r²SCAN run on Hf3C2 (Fddd) finished: formation enthalpy = -0.93 eV atom⁻¹